Calculated properties

According to harmonic transition-state theory on rev-vdW-DF2, the reaction cyclo[CH(O)CH2CH2CHCHCH]* → cyclo[CH(O)CH2CHCHCHCH]* + H* on Ru(10-15) (remark: this method missed its lab check on barriers) has a log₁₀ of the forward rate constant kf (s⁻¹) at 200 °C of 12.0, a log₁₀ of the forward rate constant kf (s⁻¹) at 300 °C of 12.2, a log₁₀ of the forward rate constant kf (s⁻¹) at 400 °C of 12.3 and a log10 of the reverse rate coefficient in s⁻¹ per surface site at 300 °C, for unit coverages of the reacting species of 6.7.

According to harmonic transition-state theory on r²SCAN+rVV10//rev-vdW-DF2, the surface reaction H₂O_ads → OH_ads + H_ads on Mo(110) with 2.7 × 10¹⁴ cm⁻² of preadsorbed CH₂CHCH₂ (periodic surface cell of 1.12 square nanometres) (remark: the same calculation in rev-vdW-DF2 missed its lab check on clean surfaces' barriers) has a log₁₀ of the forward rate constant kf (s⁻¹) at 200 °C of 10.1, a log₁₀ of the forward rate constant kf (s⁻¹) at 300 °C of 10.5, a log₁₀ of the forward rate constant kf (s⁻¹) at 400 °C of 10.8 and a log10 of the reverse rate coefficient in s⁻¹ per surface site at 300 °C, for unit coverages of the reacting species of -2.9.